First-principles data

At the vdW-DF-cx level, CaPd2Zn2 (P4/mbm) shows a density of states within about 0.4 eV of the Fermi level of 0.340 states/eV per atom.
According to DFT (r2SCAN), W substituting for Si in Co3Si (P63/mmc) (1 in 6) has a density of states within about 0.4 eV of the Fermi level of 1.055 states/eV per atom.
According to hybrid DFT (HSE06), Al1 Fe4 Hf1 (F4̄3m) has a density of states within about 0.4 eV of the Fermi level of 0.592 states/eV per atom, a spin polarisation near the Fermi level of -47.42 % and a largest spin moment on one atom of 2.673 μB.
According to hybrid DFT (HSE06), Ag4 Ga3 Mg1 Sr2 (P4̄m2) has a density of states within about 0.4 eV of the Fermi level of 0.430 states/eV per atom.
According to N12, the point defect Cd_V in D022 VAl₃ (substituted fraction x = 1/9) has a density of states within about 0.4 eV of the Fermi level of 0.385 states/eV per atom.
At the DFT (PBEsol) level, In2ScAg2Pd (I4/mmm) shows a density of states within about 0.4 eV of the Fermi level of 0.302 states/eV per atom and an energy of mixing from In2ScPd3 and In2ScAg3 in the P4/mmm structure of -15.84 meV/atom.
According to BEEF-vdW, Al1 C1 In1 Sc2 (P4/mmm) has a density of states within about 0.4 eV of the Fermi level of 0.286 states/eV per atom.
According to DFT (r2SCAN), N1 Zr6 (P3̄1m) has a density of states within about 0.4 eV of the Fermi level of 0.815 states/eV per atom.
According to DFT (LDA), Zr4Ta2Si3C2 (C2) has a density of states within about 0.4 eV of the Fermi level of 0.425 states/eV per atom.
According to r2SCAN+D3(BJ)-ATM+SOC, the point defect Pd_Ir in Cu1 Ir2 Zn5 (I4/mmm) (substituted fraction x = 1/8) has a density of states within about 0.4 eV of the Fermi level of 0.334 states/eV per atom.
According to hybrid DFT (HSE06), a neutral Au-on-Zr antisite in ZrAuGa (P3m1) (54-atom cell) has a density of states within about 0.4 eV of the Fermi level of 0.236 states/eV per atom.
According to OFR2, the point defect S_Te (6-fold site) in Sb8 Te3 (C2/m) (substituted fraction x = 1/9) (remark: doubtful) has a density of states within about 0.4 eV of the Fermi level of 0.180 states/eV per atom.